Task: estimate the HSE06 result for rhombohedral Lu₃BiO₆ in R-3.
Answer: calculated minimum direct band gap 3.826 eV

Q: What does MVS give for CO2 in P42/mnm (at 3 GPa)?
A: The effective mass of electrons is 0.75 mₑ.

Task: estimate the mTASK result for orthorhombic RuSbP in Pmn2₁.
Answer: effective mass of electrons 0.67 mₑ

Task: estimate the OFR2 result for cubic CrFeSi₂ in Fm-3m.
Answer: magnetic moment per atom 0.39 μB per atom

Task: estimate the PBEsol result for orthorhombic MgMo₂O₄ in Imma.
Answer: mass density 6.037 g/cc, ⟨d_NN⟩ 1.942 angstrom, lattice parameter a 6.008 angstrom, unit-cell edge length b 6.010 angstrom, c-axis lattice parameter 8.538 angstrom and avg. NN distance at the Mg site (4 neighbors) 1.877 angstrom

Q: What does HSE06+D3 give for monoclinic C₆H₈N₂O₂ in P2₁/c (under biaxial strain of +1% in the (010) plane)?
A: The calculated minimum direct band gap is 3.380 eV, the energy relative to the unstrained structure is 0.110 meV atom⁻¹ and the ⟨σ_∥⟩ (tension positive) is 0.328 GPa.

Q: What does r2SCAN+rVV10 give for cubic Rb₃TaTe₄ in I-43m (under biaxial strain of +2.4% in the (001) plane)?
A: The hole effective mass (harmonic mean over directions) is 0.909 mₑ.

Q: What does TM give for orthorhombic SrMn₂N₃ in Cmcm (in the unit cell of BaMn₂N₃)?
A: The calculated bandgap energy is 0.00 eV.

Q: What does r2SCAN+rVV10 give for monoclinic ordered Co₃Al₂.₅Ga₁.₅ in Pm (Pm atomic arrangement with 58% mixed pairs)?
A: The DOS within ~0.4 eV of E_F is 0.665 states/eV per atom.

Q: What does r2SCAN give for Fe6CdSi in R-3m?
A: The DOS within ~0.2 eV of E_F is 0.600 states/eV per atom, the degree of spin polarisation around E_F is -40.95 % and the highest spin magnetic moment among all atomic sites is 2.644 μB.

Q: What does HSE12s give for orthorhombic TiRuSi in Pnma?
A: The calculated bandgap energy is 0.00 eV.

Task: estimate the SOGGA11 result for C28H15N5 in P-1 (at 1.5 GPa).
Answer: DOS within ~0.4 eV of E_F 0.104 states/eV per atom

Task: estimate the SevenNet-0 (machine-learned potential) result for monoclinic Ti₂Ta₂Nb₂C₃ in C2/m.
Answer: mean atomic volume 13.9 Å³/atom

Q: What does rVV10 give for orthorhombic SrPbPBr in Pmm2?
A: The wavenumber of the lowest-lying optical phonon at the Brillouin zone centre (negative if imaginary) is -31.03 1/cm.

Q: What does GLLB-SC give for C7H6P2 in P21 (remark: doubtful)?
A: The effective mass of electrons is 3.50 mₑ.

Task: estimate the r2SCAN result for Sr2V2O7 in Cmcm.
Answer: mass density 4.925 g/cc, ⟨d_NN⟩ 1.929 angstrom, lattice parameter a 3.788 angstrom, unit-cell edge length b 25.14 angstrom, c-axis lattice parameter 5.511 angstrom and avg. NN distance at the V site (6 neighbors) 1.908 angstrom